Computed values

Task: estimate the r2SCAN-D4//ωB97X-D3(BJ) result for the gas-phase dissociative electron attachment e⁻ + NbH2 → NbH⁻ + H (remark: not checked against measurements; a ground state's spin is unsure).
Answer: thermodynamic threshold energy at 0 K 2.09 eV

Task: estimate the B2GP-PLYP-D3(BJ)//ωB97X-D3(BJ) result for the gas-phase dissociative ionization e⁻ + GeF4(SMe2) → GeF4 + Me2S⁺ + 2 e⁻ (remark: not checked against measurements).
Answer: thermodynamic threshold energy at 0 K 8.98 eV

Task: estimate the CCSD(T)//ωB97X-D3(BJ) result for the gas-phase dissociative ionization e⁻ + SiMe2(NC4H8) → SiMe(NC4H8) + CH3⁺ + 2 e⁻ (ligand: pyrrolidino) (remark: not checked against measurements).
Answer: thermodynamic threshold energy at 0 K 11.79 eV

Task: estimate the r2SCAN-D4//ωB97X-D3(BJ) result for the gas-phase dissociative ionization e⁻ + ZnEtI → ZnI⁺ + C2H5 + 2 e⁻ (remark: not checked against measurements).
Answer: thermodynamic threshold energy at 0 K 11.09 eV

Task: estimate the ωB97M-V//ωB97X-D3(BJ) result for electron-impact ion-pair formation from gas-phase CH2SH giving H2CS⁺ and H⁻ (parent molecule: sulfanylmethyl radical) (remark: not checked against measurements).
Answer: thermodynamic threshold energy at 0 K 10.37 eV

Q: What does CCSD(T)//ωB97X-D3(BJ) give for the gas-phase dissociative electron attachment e⁻ + MoCl(NH2) → Mo(NH2)⁻ + Cl (remark: not checked against measurements)?
A: The thermodynamic threshold energy at 0 K is 3.78 eV.

Task: estimate the ωB97M-V//ωB97X-D3(BJ) result for ZnH⁻ formation through loss of neutral CF3 in DEA to gaseous ZnH(CF3) (remark: not checked against measurements).
Answer: thermodynamic threshold energy at 0 K 2.39 eV

Task: estimate the B2GP-PLYP-D3(BJ)//ωB97X-D3(BJ) result for the gas-phase dissociative electron attachment e⁻ + Al(CH2tBu)Cl2 → Al(CH2tBu)Cl⁻ + Cl (remark: not checked against measurements).
Answer: thermodynamic threshold energy at 0 K 3.54 eV

Q: What does ωB97M-V//ωB97X-D3(BJ) give for the gas-phase dissociative ionization e⁻ + Cu(NH2)2 → Cu(NH2)⁺ + NH2 + 2 e⁻ (remark: not checked against measurements; the double hybrid and the other functionals disagree)?
A: The thermodynamic threshold energy at 0 K is 10.53 eV.

Q: What does ωB97M-V//ωB97X-D3(BJ) give for the gas-phase dissociative ionization e⁻ + SnF4(SMe2) → SnF4⁺ + Me2S + 2 e⁻ (remark: not checked against measurements)?
A: The thermodynamic threshold energy at 0 K is 15.01 eV.

Task: estimate the PBE0-D3(BJ)//ωB97X-D3(BJ) result for the gas-phase dissociative electron attachment e⁻ + InFI2 → InI2⁻ + F (remark: not checked against measurements).
Answer: thermodynamic threshold energy at 0 K 1.08 eV

Q: What does r2SCAN-D4//ωB97X-D3(BJ) give for the gas-phase dissociative electron attachment e⁻ + Mo(Me-amd) → Mo + Me-amd⁻ (Me-amd: N,N'-dimethylacetamidinato) (remark: not checked against measurements)?
A: The thermodynamic threshold energy at 0 K is 0.91 eV.

Task: estimate the PBE0-D3(BJ)//ωB97X-D3(BJ) result for the gas-phase dissociative electron attachment e⁻ + Hdmap → (CH3)2NCH2CHCH3⁻ + OH (parent molecule: 1-dimethylamino-2-propanol) (remark: not checked against measurements).
Answer: thermodynamic threshold energy at 0 K 4.00 eV

Q: What does B2GP-PLYP-D3(BJ)//ωB97X-D3(BJ) give for the gas-phase ion-pair formation e⁻ + GeH2(GeH3) → GeH(GeH3)⁺ + H⁻ + e⁻ (remark: not checked against measurements)?
A: The thermodynamic threshold energy at 0 K is 10.07 eV.

Task: estimate the ωB97M-V//ωB97X-D3(BJ) result for the gas-phase dissociative ionization e⁻ + GaMe2(hfac) → GaMe(hfac)⁺ + CH3 + 2 e⁻ (hfac: hexafluoroacetylacetonato) (remark: not checked against measurements).
Answer: thermodynamic threshold energy at 0 K 9.69 eV

Q: What does ωB97M-V//ωB97X-D3(BJ) give for the gas-phase dissociative ionization e⁻ + LuO → Lu + O⁺ + 2 e⁻ (remark: not checked against measurements; includes a large, rough spin-orbit shift; an atom's spin-orbit lowering may be too small)?
A: The thermodynamic threshold energy at 0 K is 20.29 eV.

Task: estimate the PBE0-D3(BJ)//ωB97X-D3(BJ) result for the gas-phase ion-pair formation e⁻ + BCl3(NHMe2) → BCl2(NHMe2)⁺ + Cl⁻ + e⁻ (remark: not checked against measurements).
Answer: thermodynamic threshold energy at 0 K 6.65 eV

Task: estimate the ωB97M-V//ωB97X-D3(BJ) result for the gas-phase dissociative electron attachment e⁻ + TaCl2(OEt) → TaCl2⁻ + OEt (remark: not checked against measurements; spin-contaminated; a ground state's spin is unsure; a structure keeps a stray imaginary mode).
Answer: thermodynamic threshold energy at 0 K 3.45 eV

Q: What does PBE0-D3(BJ)//ωB97X-D3(BJ) give for the gas-phase ion-pair formation e⁻ + FeI3 → FeI2⁺ + I⁻ + e⁻ (remark: not checked against measurements; a ground state's spin is unsure)?
A: The thermodynamic threshold energy at 0 K is 7.51 eV.

Q: What does B2GP-PLYP-D3(BJ)//ωB97X-D3(BJ) give for the gas-phase dissociative ionization e⁻ + HfCl(OMe) → Hf(OMe)⁺ + Cl + 2 e⁻ (remark: not checked against measurements; the spin-orbit correction may lower a closed shell slightly too much)?
A: The thermodynamic threshold energy at 0 K is 11.32 eV.

Q: What does r2SCAN-D4//ωB97X-D3(BJ) give for the gas-phase dissociative electron attachment e⁻ + (SiMeCl2)2 → CH3SiCl2SiCl2CH2⁻ + H (parent molecule: 1,1,2,2-tetrachloro-1,2-dimethyldisilane) (remark: not checked against measurements)?
A: The thermodynamic threshold energy at 0 K is 2.01 eV.

Q: What does B2GP-PLYP-D3(BJ)//ωB97X-D3(BJ) give for the gas-phase ion-pair formation e⁻ + Si2H4 → SiH2⁺ + SiH2⁻ + e⁻ (parent molecule: disilene) (remark: not checked against measurements)?
A: The thermodynamic threshold energy at 0 K is 10.51 eV.

Task: estimate the CCSD(T)//ωB97X-D3(BJ) result for the gas-phase dissociative ionization e⁻ + AlCpCl2 → AlCpCl + Cl⁺ + 2 e⁻ (remark: not checked against measurements).
Answer: thermodynamic threshold energy at 0 K 17.74 eV

Task: estimate the r2SCAN-D4//ωB97X-D3(BJ) result for the gas-phase ion-pair formation e⁻ + GeH3Br → GeH2Br⁺ + H⁻ + e⁻ (remark: not checked against measurements).
Answer: thermodynamic threshold energy at 0 K 10.66 eV